Calculated properties

Formula & System & Functional & Remark & Ru-Ru bond length (min) [Å] & Largest bond length d(Ru–Ru) [Å] & Ru–C(ads) bond length [Å] & Length of the Ru–Ru bond to the adsorbate [Å] \\
\hline
bare Ru(0001) & surface Ru atom (bonded to 9 Ru, and to C and Ru of the adsorbate; 0.1 Å below the adsorbate-free surface's top heavy atom) beside reacted tricarbonyl(2,3-dimethylbutadiene)ruthenium (split into C8H10O2Ru (on Ru) and CO (on Ru)), coverage 0.99 per nm² & r2SCAN+rVV10 & other products may be lower & 2.55 & 2.75 & 2.07 & 2.57 \\